Calculated properties

compound & symmetry & theory & remark & energy relative to the R-3m structure [meV/atom] \\
\hline
Na$_{2}$O & P$\bar{3}$m1 & PBEsol & - & 59.32 \\
NiTe$_{2}$ & P6$_{3}$/mmc & HSE06 & doubtful: it includes the strain energy of another functional's geometry & 95.18 \\